First-principles data

Crystal & Space group & System & Theory & Calculated band gap Eg [eV] \\
\hline
rhombohedral GaIn₇P₅Sb₃ & R3m & - & mBEEF & 0.00 \\
trigonal Mo₃Se₄Te₂ & P3m1 & at 1 GPa & HSE06+D3 & 0.92 \\
LaRuPtSi2 & P4/nmm & - & BLYP & 0.00 \\
tetragonal In₄C₂SSe & I4̄ & - & M06-SX & 1.41 \\